First-principles data

bare Mo(110), surface Mo atom (bonded to H and 10 Mo, and to B of the adsorbate; 0.1 Å above the adsorbate-free surface's top heavy atom; one of 2 alike) beside the adsorbed product of the step B2H6 → H* + B2H5* (B2H6 dissociates at its B-H bond), coverage 0.89 per nm²; r²SCAN+rVV10 (remark: the product may have lower forms); internuclear distance of the molybdenum-hydrogen bond: 1.92 Å; Mo-Mo bond length (min): 2.69 Å; largest bonded Mo–Mo distance: 3.16 Å; surface–adsorbate Mo–B bond length: 2.29 Å